Crystal  Case  Method  Remark  Result
pristine cobalt (0001) substrate  Mo atom (bonded to 5 Cl, and to 4 Co of the surface) of intact adsorbed MoCl5, adsorbate coverage of 1.19 per nm²  r2SCAN ΔSCF on r2SCAN+rVV10 geometries  its lab check passed, but had no case like this; its calibration, in a metal, may not carry over; at best metastable, as a reacted form is lower; about the mean of a spin-split line; may include a change of magnetic state; less sure for a transition metal in a compound  core-level Mo 3d5/2 binding energy (from the Fermi level, calibrated to one measured line) 228.23 eV
Mo(110), with half a layer of O in threefold hollows (2×1)  surface Mo atom (bonded to O and 10 Mo, and to C of the adsorbate; 1.0 Å below the adsorbate-free surface's top heavy atom) beside intact adsorbed Mo(CO)6, coverage 0.89 per nm²  r2SCAN ΔSCF on r2SCAN+rVV10 geometries  its lab check passed, but had no case like this; at best metastable, as a reacted form is lower  core-level Mo 3d5/2 binding energy (from the Fermi level, calibrated to one measured line) 228.00 eV; core-level Mo 3d5/2 binding-energy shift (relative to the substrate's own line) 0.10 eV; initial-state part of the Mo 3d5/2 shift (relative to the substrate's own line) 0.18 eV; final-state (screening) part of the Mo 3d5/2 shift (relative to the substrate's own line) -0.08 eV
pristine rhodium (111) substrate  Mo atom (in C4MoO4; bonded to 4 C and O, and to 4 Rh of the surface) of reacted Mo(CO)6 (split into C4MoO4 (on Rh) and 2 × CO (on Rh)), adsorbate coverage of 1.01 per nm²  r2SCAN ΔSCF on r2SCAN+rVV10 geometries  its lab check passed, but had no case like this; its calibration, in a metal, may not carry over; other products may be lower; less sure for a transition metal in a compound  core-level Mo 3d5/2 binding energy (from the Fermi level, calibrated to one measured line) 227.49 eV
TiN(111) covered by 2/3 ML O + 1/3 ML OH, both on the N sites that continue the bulk lattice  Mo atom (in ClMoO2; bonded to 2 O and Cl, and to O of the surface) of the adsorbed product of the step O-H* + MoO2Cl2 → O-MoO2Cl* + HCl, adsorbate coverage of 1.08 per nm²  RPBE ΔSCF on r2SCAN+rVV10 geometries  its lab check passed, but had no case like this; an idealized termination; its calibration, in a metal, may not carry over; the product may have lower forms; less sure for a transition metal in a compound  core-level Mo 3d5/2 binding energy (from the Fermi level, calibrated to one measured line) 230.31 eV